[rSCAN] TaMoCN (P6̄m2, hexagonal), Mo_{Ta}× center (next to 6 N), 32-atom simulation cell, with respect to the elemental phases (remark: doubtful: it includes the strain energy of another functional's geometry): defect formation enthalpy ΔHf = 0.8 eV
[PBE+D3(BJ)] TaWS₄ (P3̄m1, trigonal): lattice parameter a = 3.227 Å, lattice parameter c = 24.08 Å
[DFT (PBEsol)] WCrSi4 (C2/m) (remark: without LO-TO splitting): top zone-centre optical mode = 471 cm⁻¹
[MACE-MPA-0 (machine-learned potential)] D022 VAl₃, (100) face, 3.7 Å thick: surface formation energy = 1.7 J m⁻²